chalcopyrite MgSiN2, under biaxial strain of -3.6% in the (001) plane, other dimensions fixed
functional: r2SCAN
calculated E_gap: 4.05 eV
measured: unstrained MgSiN2 (Pna21): band gap 5.6 eV (X-ray emission and absorption)

ordered Sn0.25Si0.75O2 [C2]
functional: MACE-MPA-0+D3(BJ) (machine-learned potential)
modulus of rigidity (Hill average): 23.92 GPa
Young's modulus (Voigt–Reuss–Hill average): 44.90 GPa

AlInO3 [R3c]
functional: revTPSS
remark: doubtful
hole effective mass (harmonic mean over directions): 2.762 m0

IrPtO4 [P-3m1], (0001) biaxial strain, ε = -1.6%
functional: PBE+D3(BJ)
lattice constant a: 3.094 Å
length of lattice vector c: 8.518 Å
ρ_calc: 10.61 g/cm^3
avg. NN distance rNN: 2.025 Å
d_min(O–first shell): 2.015 Å
maximum distance from O to its first-shell neighbors: 2.034 Å

zincblende GaAs [F-43m], (001) biaxial strain, ε = +1.5%
functional: optB88-vdW
minimum optical phonon frequency ω_min at the Γ point (imaginary modes negative): 246.5 cm-1

MgZnO2 [P4/mmm]
functional: r2SCAN+rVV10
remark: doubtful: it includes the strain energy of another functional's geometry
energy difference ΔE with respect to the R-3m ordered configuration: -1.996 meV/atom

BiSbO4 [P-4m2], at a pressure of 8 GPa
functional: PBE
remark: doubtful
N(E) within ~0.2 eV of EF: 0.184 states/eV per atom

ZnGe2O5 [Cmcm]
functional: HSE06@PBE
calculated direct band gap: 3.624 eV

Ti2SiPb [P-6m2], -0.5% biaxial strain in the (0001) plane
functional: PBE
N(E) within ~0.2 eV of EF: 0.574 states/eV per atom
strain-induced change in total energy: 0.384 meV/atom
mean in-plane normal stress in the tension-positive convention: -0.567 GPa

Gd3AsO7 [C2221]
functional: PBE+U
max. atomic spin moment ms: 6.840 μ_B

HfVTiO6 [P3m1]
functional: r2SCAN
magnetization M: 0.11 Bohr magnetons per atom

KFeTe2 [C2/c]
functional: mBJ
max. atomic spin moment ms: 3.256 μ_B

Sc2Pt8GaSb [R3m], at a pressure of 3 GPa
functional: PET-OMat-S (machine-learned potential)
cell volume per atom: 17.7 Å³/atom

1T-SnSe2 [P-3m1], +1% uniaxial strain along [11-20]
functional: MACE-MPA-0+D3(BJ) (machine-learned potential)
strain-induced change in total energy: 0.608 meV/atom
stress along the uniaxial loading direction (positive for tension): 0.750 GPa

Pb3SSe2 [P-3m1]
functional: PBE
calculated E_gap: 0.31 eV

ordered Sn0.5Ge0.5O2 [Cmmm], +0.75% [010]/[001] shear strain
functional: PBE
avg. NN distance rNN: 1.949 Å
d_min(O–first shell): 1.909 Å
maximum distance from O to its first-shell neighbors: 2.108 Å

YAgF4 [R-3m]
functional: PBE
me*: 0.62 m0

ordered Ta0.5Nb0.5As0.5P0.5 [Imm2], (001) biaxial strain, ε = -1%
functional: MACE-MPA-0 (machine-learned potential)
cell volume per atom: 16.3 Å³/atom

ScGaAlN3 [Imm2]
functional: PBE
isotropic aggregate VS: 4.886 km/s
θD from the mean sound velocity: 750.4 K

ordered In0.25Ga0.75Se [Cm], (100) biaxial strain, ε = +0.8%
functional: optB88-vdW
me*: 0.09 m0

TaMo3S6Se2 [Pm], under biaxial strain of +2% in the (001) plane, other dimensions fixed
functional: PBE+D3(BJ)
strain-induced change in total energy: 11.31 meV/atom
mean in-plane normal stress in the tension-positive convention: 4.746 GPa

Ce2Pt2CdPb [Cm], +4.5% biaxial strain in the (001) plane
functional: PBE
maximum distance from Ce to its first-shell neighbors: 3.066 Å
relative change in the (001) interplanar spacing: -2.996 %

PdAuBi8 [C222], (100) biaxial strain, ε = -2%
functional: TPSS
N(E) within ~0.2 eV of EF: 0.584 states/eV per atom

Li2LuInO4 [I-4m2]
functional: SevenNet-l3i5 (machine-learned potential)
remark: without LO-TO splitting
ω_max(Γ): 502 cm-1